Simulation summary

According to HSE06-D3(BJ)//r2SCAN+rVV10, the etch step (*O)3Si(OH) + HF(g) → (*O)3SiF + H2O(g) (HF replacing OH, with a neighbouring group of the surface as the proton's relay) on α-quartz SiO2(10-10) with 7.6 vicinal silanols per nm² (1.31 nm² surface cell) (remark: not checked against measurements) has a binding energy of the reactant to the surface (negative if bound) of -0.64 eV, a net energy change from isolated reactants to isolated products of 0.01 eV, a reaction energy from separated reactants to adsorbed products of -0.34 eV and a desorption energy of the gas-phase product of 0.34 eV.

According to LAK + Boltzmann transport, atomic nitrogen on cubic fluorite CoSi2(110) at a coverage of one adatom per cell (in-plane cell area 120 Å²) (remark: the same calculation in r2SCAN missed its lab check on pure metals; the bare face reconstructs in this cell) has a diffuse scattering fraction 1 - p (0 for specular scattering) of 0.712, a dρ/d(1/t) per surface in the thick-film limit, averaged over transport directions of 12.51 μΩ cm nm, a surface-scattering contribution to the resistivity–thickness product per surface, thick-film limit, current along [1-10] of 13.44 μΩ cm nm, a surface-scattering contribution to the resistivity–thickness product per surface, thick-film limit, current along [001] of 11.58 μΩ cm nm, a diffuse electron scattering cross section per defect of 49.8 Å² and a defect-induced increase in the resistivity-thickness product, scaled to a defect density of 1 nm⁻² of 8.76 μΩ cm nm.

According to CCSD(T)//ωB97X-D3(BJ), I⁺ fragment ion production via e⁻ + CCl2BrI → CCl2Br + I⁺ + 2e⁻ in the gas phase has a 0 K thermochemical threshold energy of 11.89 eV.

At the HSE06 on r2SCAN geometries level, an In atom (neighbours O at 2.15, 2.16, 2.16, 2.19 and 2.29 Å; nearest metal In at 3.13 Å; 2.47 Å from the defect) at an O vacancy (charge +1; the missing O was bonded to 2 In, 1 Ga and 1 Zn; nearest metals Ga at 2.1 Å, In at 2.2 Å, In at 2.5 Å, Zn at 2.5 Å and In at 3.5 Å) in amorphous In-Ga-Zn oxide (In:Ga:Zn = 5:1:3) (remark: not checked against measurements; a learned potential made the glass; the structure isn't a minimum in HSE06; it may ionize in a larger cell; this method's Ga and In couplings were 30 to 70% too small in two measured radicals; the isotropic part lacks core polarization; this form is never the stable one in HSE06) shows an a_iso(¹¹⁵In) of 780 MHz, an A_min(¹¹⁵In) (hyperfine principal value of smallest magnitude) of 759 MHz, an intermediate-magnitude principal value of the ¹¹⁵In hyperfine tensor of 760 MHz and a strongest principal hyperfine coupling to the indium-115 nucleus of 821 MHz.